Relaxed structures from a DFT study of an ordered monolayer of the thiol C11H22S (R-SH → RS* + ½ H2, R = undec-10-enyl) on bare Ag(111)

They can include metastable forms, forms that only their symmetry keeps from distorting, and reference structures, such as a clean host or a free molecule. Many lattices were held, and may come from another functional. Learned potentials proposed many of the starting structures, and made any amorphous part.

A slab (20 Ag, 22 C, 42 H and 2 S atoms), relaxed in rev-vdW-DF2 with the first 10 atoms held:
86
Lattice="-7.2064 2.4964 0 0 -4.9927 0 0 0 42" pbc="T T F"
Ag -2.882 -3.328 1
Ag 0 -3.328 1
Ag -4.324 -0.832 1
Ag -1.441 -0.832 1
Ag -5.765 1.664 1
Ag -1.441 -4.161 3.354
Ag -5.765 -1.664 3.354
Ag -2.883 -1.664 3.354
Ag 0 -1.664 3.354
Ag -4.324 0.832 3.354
Ag -4.349 -2.542 5.701
Ag -1.483 -2.547 5.731
Ag -5.81 -0.026 5.697
Ag -2.891 -0.028 5.714
Ag -0.014 -0.028 5.761
Ag -4.369 -0.887 7.983
Ag -2.943 -3.383 8.13
Ag -7.196 -0.861 8.11
Ag -1.512 -0.863 8.065
Ag -5.831 1.657 8.116
S -1.112 -2.276 10.127
S -4.463 1.232 10.179
H -3.595 -1.557 10.731
H -7.061 2.226 10.735
C -4.329 -2.228 11.202
H -5.308 -1.718 11.197
C -0.663 -0.846 11.207
H -1.559 -0.198 11.237
H -2.91 -3.083 12.576
C -3.891 -2.574 12.621
C -0.268 -1.3 12.607
H -6.508 0.66 12.554
H -1.007 -2.024 12.994
H -4.596 -3.295 13.069
H -6.666 -1.858 13.137
H -3.081 -0.61 13.059
C -3.794 -1.327 13.506
H -4.771 -0.806 13.513
H -1.15 -4.577 13.578
C -0.17 -0.1 13.553
H -2.401 -2.158 14.942
C -3.382 -1.643 14.945
H -5.988 1.531 14.976
C -6.967 2.048 14.984
H -4.096 -2.365 15.383
H -0.478 -1.171 15.413
H -6.166 -0.99 15.442
H -2.58 0.313 15.401
C -3.303 -0.402 15.834
H -4.28 0.12 15.819
H -0.66 -3.681 15.856
C -6.889 -1.706 15.876
C -6.505 -1.993 17.327
H -1.934 -1.214 17.303
C -2.916 -0.7 17.284
H -5.526 -2.51 17.354
H -2.136 -3.72 17.695
H -3.635 -1.415 17.722
H -5.72 -0.018 17.713
H -0.022 -0.203 17.773
H -0.211 -2.706 18.137
C -2.847 0.558 18.149
H -3.831 1.068 18.13
C -6.436 -0.723 18.174
C -6.046 -0.956 19.633
H -1.448 -0.181 19.625
C -2.445 0.3 19.601
H -5.05 -1.436 19.676
H -1.758 -2.678 19.915
H -5.362 1.063 19.914
H -6.742 -1.672 20.103
H -3.137 -0.423 20.066
C -2.408 -3.408 20.439
C -6.019 0.346 20.446
H -3.415 -2.953 20.473
H -7.025 0.805 20.456
C -1.901 -3.61 21.834
H -0.923 -4.099 21.926
C -5.531 0.179 21.853
H -4.554 -0.307 21.971
C -2.534 -3.222 22.944
H -3.512 -2.734 22.906
C -6.18 0.596 22.943
H -7.158 1.082 22.875
H -2.098 -3.383 23.933
H -5.762 0.462 23.943

A slab (20 Ag, 22 C, 42 H and 2 S atoms), relaxed in rev-vdW-DF2 with the first 10 atoms held:
86
Lattice="-7.2064 2.4964 0 0 -4.9927 0 0 0 42" pbc="T T F"
Ag -2.882 -3.328 1
Ag 0 -3.328 1
Ag -4.324 -0.832 1
Ag -1.441 -0.832 1
Ag -5.765 1.664 1
Ag -1.441 -4.161 3.354
Ag -5.765 -1.664 3.354
Ag -2.883 -1.664 3.354
Ag 0 -1.664 3.354
Ag -4.324 0.832 3.354
Ag -4.34 -2.529 5.696
Ag -1.471 -2.541 5.722
Ag -5.804 -0.022 5.699
Ag -2.881 -0.038 5.725
Ag -0.015 -0.037 5.765
Ag -4.383 -0.834 8.005
Ag -2.876 -3.413 8.086
Ag -0.025 -3.405 8.096
Ag -1.553 -0.881 8.119
Ag -5.762 1.645 8.082
S -4.256 -2.702 10.061
S -0.343 -1.894 10.07
H -1.745 -3.623 11.065
H -5.148 0.273 11.103
C -1.038 -2.88 11.463
C -4.564 1.132 11.47
H -3.583 0.77 11.818
H -0.174 -3.422 11.887
H -6.282 -2.784 12.15
H -2.632 -1.581 12.097
C -1.68 -1.968 12.504
C -5.303 -3.093 12.557
H -1.033 -1.086 12.666
H -4.753 -2.159 12.78
H -2.514 -3.584 13.699
H -6.091 0.197 13.657
C -1.914 -2.667 13.848
C -5.509 1.117 13.857
H -0.942 -3.006 14.258
H -4.533 0.781 14.256
H -3.589 -1.448 14.467
H -0.005 -0.22 14.502
C -2.606 -1.76 14.867
C -6.224 1.976 14.901
H -5.66 -2.072 15.032
H -2.023 -0.826 14.981
H -3.359 -3.35 16.132
C -2.804 -2.399 16.243
H -6.966 0.368 16.151
C -6.412 1.319 16.267
H -1.82 -2.672 16.671
H -5.427 1.047 16.69
H -4.538 -1.233 16.791
H -0.938 -0.012 16.821
C -3.547 -1.483 17.215
C -7.154 2.233 17.244
H -6.612 -1.797 17.319
H -3.008 -0.52 17.295
H -4.255 -3.044 18.539
C -3.733 -2.072 18.614
H -0.655 -1.816 18.579
C -0.131 -0.844 18.646
H -2.745 -2.295 19.059
H -5.509 -0.942 19.103
H -1.905 0.293 19.122
H -6.349 1.432 19.092
C -4.515 -1.145 19.544
H -0.405 -3.917 19.607
H -4.009 -0.163 19.597
C -0.912 0.094 19.567
H -5.172 -2.696 20.896
H -1.556 -1.444 20.942
C -4.699 -1.695 20.966
C -1.098 -0.436 20.996
H -3.72 -1.854 21.45
H -6.529 -0.531 21.392
H -2.957 0.688 21.4
H -0.119 -0.57 21.49
C -5.552 -0.8 21.814
C -1.969 0.464 21.822
C -1.642 -3.989 22.999
C -5.221 -0.317 23.015
H -0.671 -4.176 23.465
H -2.337 -3.34 23.539
H -4.258 -0.548 23.48
H -5.9 0.332 23.573

A slab (20 Ag, 22 C, 42 H and 2 S atoms), relaxed in rev-vdW-DF2 with the first 10 atoms held:
86
Lattice="-7.2064 2.4964 0 0 -4.9927 0 0 0 42" pbc="T T F"
Ag -2.882 -3.328 1
Ag 0 -3.328 1
Ag -4.324 -0.832 1
Ag -1.441 -0.832 1
Ag -5.765 1.664 1
Ag -1.441 -4.161 3.354
Ag -5.765 -1.664 3.354
Ag -2.883 -1.664 3.354
Ag 0 -1.664 3.354
Ag -4.324 0.832 3.354
Ag -4.365 -2.542 5.711
Ag -1.447 -2.533 5.697
Ag -2.89 -0.052 5.685
Ag -5.803 -0.03 5.718
Ag 0 -0.024 5.795
Ag -2.907 -3.38 7.974
Ag -4.374 -0.951 8.011
Ag -1.538 -0.844 8.059
Ag -0.066 -3.387 8.166
Ag -5.766 1.58 8.196
S -0.7 -1.793 10.146
S -4.476 0.137 10.198
H -2.967 -2.558 10.619
H -6.37 -1.303 10.734
C -2.004 -2.617 11.146
H -1.731 -3.685 11.22
H -4.827 -2.021 11.24
C -5.408 -1.084 11.224
H -2.572 -0.978 12.428
C -2.108 -1.977 12.527
C -5.639 -0.545 12.628
H -6.171 0.422 12.555
H -1.097 -1.813 12.942
H -0.213 -4.221 13.004
H -3.913 -3.055 13.043
H -4.669 -0.334 13.113
C -2.917 -2.859 13.481
H -5.925 -2.493 13.537
C -6.447 -1.519 13.491
H -2.425 -3.849 13.554
H -3.607 -1.308 14.827
H -0.01 -2.532 14.864
C -3.081 -2.279 14.885
C -6.675 -1 14.91
H -2.087 -2.059 15.316
H -1.212 0.286 15.335
H -5.698 -0.771 15.378
H -4.826 1.532 15.367
C -0.237 -4.47 15.802
C -3.844 -3.221 15.817
H -3.303 0.808 15.88
H -6.895 2.059 15.852
C -0.463 -3.944 17.219
H -1.022 -2.991 17.17
C -4.057 -2.674 17.228
H -4.615 -1.719 17.172
H -3.079 -2.425 17.681
H -6.694 -1.199 17.679
H -2.182 -0.189 17.652
H -5.775 1.084 17.669
C -1.212 0.067 18.119
C -4.806 1.344 18.136
H -0.648 -0.883 18.175
H -4.239 0.395 18.195
C -1.457 -4.399 19.533
H -2.028 -3.453 19.477
C -5.053 -3.12 19.548
H -5.625 -2.176 19.49
H -3.158 -0.67 19.896
H -6.754 0.607 19.911
H -0.495 -4.141 20.011
H -4.092 -2.861 20.028
C -2.217 -0.403 20.418
C -5.812 0.874 20.432
H -1.642 -1.342 20.515
H -5.237 -0.064 20.529
H -3.048 -3.89 21.814
H -6.639 -2.612 21.83
C -2.542 0.128 21.781
C -6.137 1.405 21.796
H -1.772 -1.469 22.949
C -2.278 -0.499 22.93
C -5.88 0.773 22.945
H -5.378 -0.199 22.962
H -2.557 -0.064 23.893
H -6.158 1.208 23.907

A slab (12 Ag, 11 C, 21 H and 1 S atoms), relaxed in rev-vdW-DF2 with the first 6 atoms held:
45
Lattice="-4.3238 2.4964 0 0 -4.9927 0 0 0 42" pbc="T T F"
Ag 0 -3.328 1
Ag -1.441 -0.832 1
Ag -2.882 1.664 1
Ag -2.883 -1.664 3.354
Ag 0 -1.664 3.354
Ag -1.441 0.832 3.354
Ag -1.472 -2.495 5.75
Ag -0.004 -0.014 5.712
Ag -2.858 0.005 5.755
Ag -0.004 -3.34 7.999
Ag -2.868 -3.303 8.163
Ag -1.477 -0.821 8.151
S -0.014 -0.977 10.209
H -0.828 -3.681 10.489
C -0.225 -4.369 11.106
H -3.551 -1.421 11.24
H -1.866 -0.16 12.265
C -0.924 0.394 12.441
H -1.866 -2.657 12.476
C -1.24 -3.277 13.146
H -0.296 -0.247 13.088
H -0.302 -2.707 13.295
H -2.871 0.943 14.345
C -1.944 -3.459 14.49
H -2.93 -1.531 14.498
H -1.305 -4.062 15.165
C -2.286 -2.133 15.168
H -1.357 -1.544 15.3
H -3.914 2.119 16.391
C -2.975 -2.299 16.523
H -3.911 -0.345 16.558
H -2.337 -2.916 17.185
C -3.283 -0.974 17.219
H -2.337 -0.413 17.357
H -0.639 -4.108 18.437
C -3.968 -1.144 18.575
H -0.401 -1.602 18.747
H -3.384 -1.848 19.197
C -4.124 0.178 19.337
H -3.118 0.636 19.439
C -0.4 -2.487 20.702
H -1.716 -0.822 20.694
C -1.326 -1.688 21.239
H -0.023 -3.337 21.288
H -1.717 -1.854 22.245

A slab (12 Ag, 11 C, 21 H and 1 S atoms), relaxed in rev-vdW-DF2 with the first 6 atoms held:
45
Lattice="-4.3238 2.4964 0 0 -4.9927 0 0 0 42" pbc="T T F"
Ag 0 -3.328 1
Ag -1.441 -0.832 1
Ag -2.882 1.664 1
Ag -2.883 -1.664 3.354
Ag 0 -1.664 3.354
Ag -1.441 0.832 3.354
Ag -4.295 -2.506 5.745
Ag -1.441 -2.517 5.712
Ag -2.906 -0.004 5.751
Ag -1.44 -0.862 7.996
Ag -4.289 -0.832 8.134
Ag -2.909 1.676 8.16
S -1.425 -3.616 10.175
H -0.902 -1.254 10.521
C -1.208 -2.08 11.182
H -3.329 -1.71 11.266
H -0.359 -2.286 11.858
C -2.465 -1.717 11.958
H -2.346 -0.675 12.311
H -2.837 1.32 12.814
C -2.755 -2.622 13.153
H -0.57 0.169 13.199
H -1.899 -2.59 13.854
C -4.034 -2.227 13.888
H -3.983 -1.152 14.151
H -4.3 0.875 14.91
H -2.118 -0.35 15.185
C -4.286 1.955 15.157
H -3.437 -2.9 15.855
C -1.264 -0.169 15.865
H -1.266 -4.072 16.066
H -1.485 -2.011 16.986
C -1.48 -0.919 17.178
H -3.642 -0.745 17.25
H -0.62 -0.739 17.851
C -2.77 -0.523 17.894
H -2.778 0.573 18.05
H -2.963 -2.314 19.095
C -2.936 -1.216 19.255
H -0.806 -3.53 19.492
H -2.048 -1.009 19.88
C -4.175 -0.788 19.979
C -4.188 -0.118 21.134
H -0.796 -2.308 21.614
H -3.256 0.148 21.644

A slab (12 Ag, 11 C, 21 H and 1 S atoms), relaxed in rev-vdW-DF2 with the first 6 atoms held:
45
Lattice="-4.3238 2.4964 0 0 -4.9927 0 0 0 42" pbc="T T F"
Ag 0 -3.328 1
Ag -1.441 -0.832 1
Ag -2.882 1.664 1
Ag -2.883 -1.664 3.354
Ag 0 -1.664 3.354
Ag -1.441 0.832 3.354
Ag -1.416 -2.507 5.746
Ag -2.884 -0.02 5.714
Ag -0.026 -0.005 5.752
Ag -2.886 1.635 7.999
Ag -1.409 -0.83 8.139
Ag -0.034 -3.315 8.16
S -2.875 -1.144 10.173
H -2.342 1.21 10.558
C -2.662 0.378 11.204
H -0.464 -1.769 11.275
H -1.824 0.155 11.889
C -3.927 0.736 11.969
H -3.822 1.784 12.312
H -4.272 -1.214 12.85
H -2.03 -2.39 13.198
C -4.211 -0.158 13.174
C -1.178 -2.27 13.892
H -3.361 -0.1 13.881
H -1.147 -1.19 14.142
H -1.423 -4.15 14.937
C -1.432 -3.067 15.169
H -3.59 -2.91 15.161
H -0.596 -2.904 15.876
C -2.749 -2.708 15.852
H -2.775 -1.617 16.042
H -2.954 0.45 16.984
H -0.814 -0.825 17.204
C -2.974 1.543 17.167
H -2.128 -3.249 17.852
C -4.282 1.919 17.86
H -4.319 -1.977 18.004
H -0.114 -2.361 19.071
C -0.13 -1.263 19.223
H -2.333 -1.135 19.392
C -1.401 -0.881 19.916
H -3.589 1.475 19.866
C -1.47 -0.254 21.094
H -2.426 0.009 21.552
H -0.563 0.019 21.644

A slab (28 Ag, 22 C, 42 H and 2 S atoms), relaxed in rev-vdW-DF2 with the first 14 atoms held:
94
Lattice="-10.089 -2.4964 0 0 -4.9927 0 0 0 42" pbc="T T F"
Ag -7.206 -5.825 1
Ag -4.324 -5.825 1
Ag -8.648 -3.328 1
Ag -5.765 -3.328 1
Ag -2.882 -3.328 1
Ag 0 -3.328 1
Ag -1.441 -0.832 1
Ag -8.648 -6.657 3.354
Ag -7.206 -4.161 3.354
Ag -4.324 -4.161 3.354
Ag -1.441 -4.161 3.354
Ag -5.765 -1.664 3.354
Ag -2.883 -1.664 3.354
Ag 0 -1.664 3.354
Ag -8.678 -4.995 5.712
Ag -5.788 -5.013 5.719
Ag -2.932 -5.015 5.716
Ag -0.016 -4.991 5.724
Ag -4.367 -2.495 5.728
Ag -1.459 -2.517 5.7
Ag -7.244 -2.545 5.771
Ag -7.247 -5.874 8.034
Ag -2.871 -3.303 8.025
Ag -1.502 -0.826 8.039
Ag -4.384 -5.909 8.14
Ag -5.837 -3.369 8.123
Ag -0.058 -3.362 8.09
Ag -8.717 -3.32 8.175
S -4.428 -4.27 10.067
S -9.241 -4.813 10.184
H -1.398 -5.198 10.836
H -1.489 -2.695 10.778
H -6.534 -5.086 10.982
H -6.781 -2.611 10.982
C -0.643 -2.19 11.273
C -5.725 -4.449 11.371
C -1.035 -0.784 11.709
C -6.264 -3.102 11.83
H -5.421 -2.443 12.111
H -0.148 -0.25 12.095
H -5.233 -4.981 12.202
H -0.37 -2.793 12.157
H -3.013 -1.373 12.358
H -2.993 -3.882 12.589
H -8.265 -6.373 12.701
H -8.077 -3.897 12.691
C -2.126 -0.864 12.786
C -7.232 -3.256 13.006
C -2.551 -4.516 13.382
C -7.765 -1.924 13.528
H -1.767 -1.519 13.605
H -1.658 -3.974 13.747
H -6.916 -6.277 13.839
H -6.728 -3.796 13.831
H -4.411 -5.277 14.203
H -4.517 -2.755 14.31
H -9.599 -2.699 14.38
H -9.711 -5.167 14.493
C -3.543 -4.674 14.538
C -8.729 -7.086 14.702
C -4.042 -3.349 15.114
C -9.225 -5.766 15.289
H -3.069 -5.268 15.345
H -3.176 -2.751 15.458
H -8.235 -2.683 15.499
H -8.357 -5.165 15.624
H -5.89 -4.131 15.93
H -6.034 -1.617 16.043
H -0.972 -4.064 16.109
H -1.108 -1.548 16.235
C -5.029 -3.523 16.27
C -0.112 -3.457 16.451
C -5.537 -2.201 16.842
C -0.629 -2.145 17.036
H -4.554 -4.111 17.079
H -4.682 -1.59 17.183
H -9.717 -6.544 17.252
H -9.872 -4.03 17.403
H -7.353 -3.023 17.666
H -7.545 -5.447 17.84
H -2.444 -3.014 17.803
H -2.709 -5.444 17.942
C -6.507 -2.397 18.016
C -1.63 -2.362 18.179
C -7.041 -6.102 18.564
C -2.224 -1.089 18.695
H -6.007 -2.968 18.818
H -1.144 -2.916 19.001
C -6.936 -5.702 19.834
C -2.195 -0.677 19.964
H -7.346 -4.747 20.171
H -2.652 -4.726 20.271
H -6.435 -6.32 20.584
H -1.715 -1.273 20.745

A slab (28 Ag, 22 C, 42 H and 2 S atoms), relaxed in rev-vdW-DF2 with the first 14 atoms held:
94
Lattice="-10.089 -2.4964 0 0 -4.9927 0 0 0 42" pbc="T T F"
Ag -7.206 -5.825 1
Ag -4.324 -5.825 1
Ag -8.648 -3.328 1
Ag -5.765 -3.328 1
Ag -2.882 -3.328 1
Ag 0 -3.328 1
Ag -1.441 -0.832 1
Ag -8.648 -6.657 3.354
Ag -7.206 -4.161 3.354
Ag -4.324 -4.161 3.354
Ag -1.441 -4.161 3.354
Ag -5.765 -1.664 3.354
Ag -2.883 -1.664 3.354
Ag 0 -1.664 3.354
Ag -8.659 -5.003 5.711
Ag -5.804 -5 5.705
Ag -2.892 -4.997 5.71
Ag -7.241 -2.495 5.737
Ag -4.327 -2.52 5.721
Ag -1.474 -2.484 5.738
Ag -0.015 -0.03 5.748
Ag -4.38 -5.837 8.012
Ag -5.759 -3.324 8.046
Ag -0.022 -3.337 8.009
Ag -7.244 -5.897 8.119
Ag -8.718 -3.336 8.142
Ag -2.956 -3.321 8.117
Ag -1.496 -0.892 8.16
S -7.47 -4.366 10.094
S -1.987 -4.405 10.154
H -4.144 -5.492 10.619
H -9.555 -5.388 10.874
H -4.541 -3.089 11.06
C -3.412 -4.917 11.215
H -9.751 -2.914 11.246
C -8.748 -4.812 11.357
C -4.058 -3.695 11.853
H -2.996 -5.596 11.98
C -9.284 -3.551 12.018
H -8.244 -5.473 12.085
H -3.266 -3.058 12.293
H -8.442 -2.971 12.438
H -5.883 -4.671 12.485
H -1.062 -1.926 12.68
H -6.199 -2.205 12.773
C -5.084 -4.048 12.929
H -1.205 -4.42 12.975
C -0.223 -1.346 13.114
C -5.693 -2.798 13.562
H -4.604 -4.664 13.714
C -0.756 -5.059 13.758
H -9.864 -4.492 13.892
H -4.879 -2.152 13.947
H -9.996 -6.973 14.166
H -7.495 -3.733 14.325
H -7.759 -6.219 14.526
H -2.617 -0.917 14.47
H -2.791 -3.407 14.704
C -6.674 -3.09 14.696
C -1.774 -5.31 14.869
C -7.256 -1.821 15.315
C -2.317 -4.024 15.492
H -6.163 -3.681 15.48
H -6.427 -6.175 15.68
H -1.314 -0.942 15.659
H -1.472 -3.421 15.875
H -9.073 -2.707 16.093
H -4.163 -4.876 16.23
H -9.31 -5.201 16.289
H -4.316 -2.356 16.443
C -8.236 -2.081 16.457
C -3.32 -4.27 16.618
C -8.79 -5.791 17.07
C -3.864 -2.983 17.236
H -7.74 -2.676 17.246
H -7.955 -5.154 17.42
H -2.85 -4.885 17.41
H -3.031 -2.392 17.659
H -0.488 -4.188 17.881
H -5.712 -3.866 17.908
H -5.906 -6.276 18.131
H -0.753 -1.638 18.136
C -9.743 -6.05 18.243
C -4.903 -3.239 18.337
C -0.204 -2.291 18.83
C -5.499 -1.977 18.88
H -9.221 -6.635 19.021
H -4.452 -3.83 19.153
C -0.047 -1.899 20.097
C -5.561 -1.638 20.17
H -6.009 -5.688 20.493
H -0.458 -0.955 20.462
H -9.589 -5.011 20.818
H -5.164 -2.294 20.95

A slab (28 Ag, 22 C, 42 H and 2 S atoms), relaxed in rev-vdW-DF2 with the first 14 atoms held:
94
Lattice="-10.089 -2.4964 0 0 -4.9927 0 0 0 42" pbc="T T F"
Ag -7.206 -5.825 1
Ag -4.324 -5.825 1
Ag -8.648 -3.328 1
Ag -5.765 -3.328 1
Ag -2.882 -3.328 1
Ag 0 -3.328 1
Ag -1.441 -0.832 1
Ag -8.648 -6.657 3.354
Ag -7.206 -4.161 3.354
Ag -4.324 -4.161 3.354
Ag -1.441 -4.161 3.354
Ag -5.765 -1.664 3.354
Ag -2.883 -1.664 3.354
Ag 0 -1.664 3.354
Ag -5.797 -5.01 5.708
Ag -2.931 -4.999 5.742
Ag -0.03 -4.985 5.702
Ag -7.228 -2.492 5.706
Ag -4.331 -2.507 5.747
Ag -1.461 -2.512 5.705
Ag -8.673 -5.022 5.778
Ag -5.814 -3.349 8.006
Ag -1.447 -0.836 7.991
Ag -4.317 -5.797 8.148
Ag -8.681 -3.292 8.058
Ag -2.942 -3.314 8.147
Ag -10.086 -5.788 8.18
Ag -7.274 -5.792 8.152
S -5.81 -6.16 10.16
S -1.475 -3.578 10.193
H -1.931 -1.203 10.556
H -7.718 -3.751 10.778
H -5.256 -3.907 10.925
C -1.603 -2.036 11.197
C -5.867 -4.731 11.328
H -0.59 -1.796 11.562
C -7.274 -4.246 11.666
H -7.925 -5.108 11.905
H -3.562 -2.548 11.931
H -5.37 -5.105 12.239
C -2.587 -2.225 12.345
H -9.021 -7.134 12.356
H -3.104 -5.128 12.444
H -6.529 -2.447 12.593
C -7.229 -3.268 12.843
H -2.239 -3.035 13.012
C -2.781 -0.932 13.138
C -8.582 -2.668 13.227
H -9.291 -3.481 13.481
H -1.807 -0.595 13.545
H -6.799 -3.781 13.726
H -4.746 -1.469 13.873
H -0.13 -3.008 14.011
H -7.74 -5.902 14.161
H -4.415 -3.996 14.28
C -3.791 -1.073 14.275
C -8.461 -6.704 14.414
C -9.781 -6.074 14.854
C -4.057 -4.751 15.005
H -3.438 -1.831 14.997
H -0.421 -4.376 15.093
H -8.016 -2.253 15.273
H -3.103 -4.356 15.408
H -6.011 -5.305 15.757
H -8.907 -4.353 15.843
H -1.279 -1.408 15.753
C -9.63 -5.161 16.072
C -5.062 -4.883 16.146
H -5.763 -2.835 16.134
C -0.863 -2.06 16.543
H -1.598 -2.875 16.689
H -9.181 -5.744 16.901
H -4.68 -5.615 16.88
C -5.347 -3.562 16.856
H -4.389 -3.129 17.206
H -7.269 -4.106 17.694
H -0.063 -0.399 17.719
C -0.733 -1.268 17.85
C -6.297 -3.708 18.043
H -6.92 -6.618 18.104
H -2.851 -1.583 18.389
C -2.054 -0.826 18.407
H -0.233 -1.917 18.598
H -5.895 -4.46 18.748
C -6.532 -2.393 18.797
C -2.319 -4.618 18.927
H -1.553 -3.839 18.981
H -5.55 -2.023 19.158
H -3.302 -4.375 19.338
H -8.818 -5.973 19.501
C -7.465 -2.547 19.96
C -8.549 -6.79 20.178
H -7.223 -3.353 20.665
H -9.2 -6.952 21.04
